First-principles data

crystal; space group; system; functional; result
Ca3MnN4; Pmn21; -; PBEsol; "density of states within about 0.4 eV of the Fermi level 0.330 states/eV per atom; spin polarisation near the Fermi level 83.67 %; largest spin moment on one atom 0.746 μB"
trigonal Y3Pt2Au3 intermetallic; P31m; -; optB88-vdW; density of states within about 0.4 eV of the Fermi level 0.568 states/eV per atom
tetragonal BaMn2As2O; P4/mmm; v_As (q = 0) center, 24-atom supercell; r2SCAN; "density of states within about 0.4 eV of the Fermi level 0.331 states/eV per atom; net spin moment of the cell 0.004 μB; largest spin moment on one atom 3.927 μB"
tetragonal PtNi5Ga2 intermetallic; I4/mmm; Al_Ga center, substituted fraction x = 1/8; PBEsol; "density of states within about 0.4 eV of the Fermi level 0.963 states/eV per atom; spin polarisation near the Fermi level -26.32 %; net spin moment of the cell 5.873 μB; largest spin moment on one atom 0.330 μB"